Calculations on orthorhombic B2ONH (space group Pnma, orthorhombic) with r2SCAN+rVV10 yield a net moment of 0.0 μB/atom. With r2SCAN, we obtain for tetragonal LiAc2AgO4 (space group P4/mmm, tetragonal) a net moment of 0.0 μB/atom. With r2SCAN, we obtain for orthorhombic Y2PdSn6 (space group Cmmm, orthorhombic) a net moment of 0.0 μB/atom. With r2SCAN+rVV10, we obtain for SrTe2 (space group I4/mcm) a net moment of 0.0 μB/atom. Calculations on LiLaAg15Ga8Al7Se32 (space group P2) with HSEsol yield a net moment of 0.0 μB/atom. With r2SCAN, we obtain for HfTcRhIn (space group F-43m) a net moment of 0.0 μB/atom. With r2SCAN, we obtain for orthorhombic NaDyTi2O6 (space group Pmn2_1, orthorhombic) (remark: 4f moments left out) a net moment of 0.0 μB/atom. With r2SCAN, we obtain for ScPtAu8 (space group P4/m) a net moment of 0.0 μB/atom. Calculations on Ta17Se3S4 (space group P4/nmm) with r2SCAN+rVV10 yield a net moment of 0.0 μB/atom. Calculations on orthorhombic Fe2Ga (space group Pnma, orthorhombic) with r2SCAN yield a net moment of 1.7 μB/atom. With r2SCAN+rVV10, we obtain for NaYS2 (space group R-3m) a net moment of 0.0 μB/atom. Calculations on monoclinic SrLu5Al5SiO18 (space group P2_1, monoclinic) with r2SCAN yield a net moment of 0.0 μB/atom. With r2SCAN, we obtain for hexagonal Cr2(TeO3)3 (space group P6_3/m, hexagonal) a net moment of 0.0 μB/atom. Calculations on monoclinic actinium triiodide (space group P2_1/m, monoclinic) with r2SCAN+rVV10 yield a net moment of 0.0 μB/atom. Calculations on Rh5IrAs3 (space group I-4m2) with r2SCAN yield a net moment of 0.0 μB/atom. With r2SCAN, we obtain for Ni5PtZn2 (space group P-4m2) a net moment of 0.4 μB/atom. With r2SCAN, we obtain for orthorhombic Y3InSe6 (space group Pnnm, orthorhombic) a net moment of 0.0 μB/atom. Calculations on orthorhombic LaPt2Au3 (space group Imm2, orthorhombic) with LDA yield a net moment of 0.0 μB/atom. With r2SCAN, we obtain for rhombohedral RePtAg (space group R-3m, rhombohedral) a net moment of 0.0 μB/atom. With r2SCAN+rVV10, we obtain for monoclinic aluminum metaborate (space group P2_1/c, monoclinic) a net moment of 0.0 μB/atom. With PBEsol, we obtain for monoclinic Ti7Ta2Sn2C6As2 (space group P2/m, monoclinic) a net moment of 0.0 μB/atom. Calculations on CsZr2N3 (space group P-3m1) with r2SCAN yield a net moment of 0.0 μB/atom. With optB86b-vdW, we obtain for tetragonal Mo3HSF23 (space group P4_2mc, tetragonal) a net moment of 0.0 μB/atom. Calculations on cubic Mg4Rh6GaP6 (space group Im-3m, cubic) with PBEsol yield a net moment of 0.0 μB/atom.